DFT results

PBE+D3(BJ) predicts that WVS₄ in P6̄m2, hexagonal has an electronic density of states near the Fermi level (within about 0.2 eV) of 0.303 states/eV per atom, a DOS spin polarization near E_F of -38.22 % and a maximum atom-resolved spin moment of 0.708 Bohr magnetons.
PET-OMat-S (machine-learned potential) gives Mn₆SnGeC₂ in P4/mmm, tetragonal a shear modulus (VRH average) of 66.18 GPa, a modulus of elasticity (Hill average) of 165.0 GPa, a single-crystal elastic constant C11 of 254.4 GPa, a single-crystal elastic constant C12 of 58.85 GPa, a single-crystal elastic constant C13 of 35.57 GPa and a single-crystal elastic constant C33 of 215.7 GPa.
PBEsol gives SiTeO₄ in Cmmm, orthorhombic (remark: doubtful: the gap is so narrow that the bands may be inverted) a CBM effective mass of 0.97 m_e.
PBE gives Al2PAs in R3m a m_h* (harmonic average over directions) of 0.277 m_e, a shear modulus (VRH average) of 43.33 GPa, a modulus of elasticity (Hill average) of 108.9 GPa, a single-crystal elastic constant C11 of 140.4 GPa and a single-crystal elastic constant C12 of 46.05 GPa.